tetragonal MnCo₇ in P4/mmm was studied in PET-OMat-S (machine-learned potential), where its ΔE_f equals 0.04 eV per atom.
Within DFT (r2SCAN), TlSe-type TlInS₂ in I4/mcm (+4.5% [001]/[100] shear strain) (remark: without LO-TO splitting) is found to have an ω_max(Γ) of 337 cm⁻¹.